L12 VRh3 (110)/cubic LaAlO3 (110) by r2SCAN+rVV10 => shortest distance across 1.81 Å, interface dipole 0.511 eV
hexagonal Sr (0001)/wurtzite-derived Zn2PN3 (100) by r2SCAN+rVV10 => shortest distance across 2.42 Å, interface dipole -0.993 eV
tetragonal W2B (101)/rhombohedral BaSiF6 (11-20) by r2SCAN+rVV10 => shortest distance across 2.23 Å, interface dipole 0.769 eV
fcc Cu (111)/monoclinic Cu2GeSe3 (010) by r2SCAN+rVV10 => shortest distance across 2.32 Å, interface dipole 0.0277 eV
P4/mmm MnIr(112) on Pm-3m SrTiO3(110) by r2SCAN+rVV10 => shortest distance across 1.83 Å, interface dipole 0.0661 eV
bcc W (110)/tetragonal BaHfN2 (001) by r2SCAN+rVV10 => shortest distance across 3.45 Å, interface dipole 2.75 eV
pyrochlore Bi2Ru2O7 (111)/hexagonal BN (0001) by r2SCAN+rVV10 => shortest distance across 2.93 Å, interface dipole 0.397 eV
Fm-3m Al(111) on R-3 MgTiO3(01-12), fit 3 by r2SCAN+rVV10 => shortest distance across 1.83 Å, interface dipole 0.830 eV
cubic Ir (111)/tetragonal Ba2ZnN2 (110) by r2SCAN+rVV10 => shortest distance across 2.03 Å, interface dipole 3.44 eV
R-3 Ba2BiSbO6(01-12) on F-43m CdSe(100), fit 3 by r2SCAN+rVV10 => shortest distance across 2.15 Å
hexagonal Zn (0001)/α-ThSiO4 (110), coincidence cell 2 by r2SCAN+rVV10 => shortest distance across 2.13 Å, interface dipole 0.502 eV
cubic SrTl (110)/tetragonal InGaP2 (100) [zincblende (110)] by r2SCAN+rVV10 => shortest distance across 3.07 Å, interface dipole -1.42 eV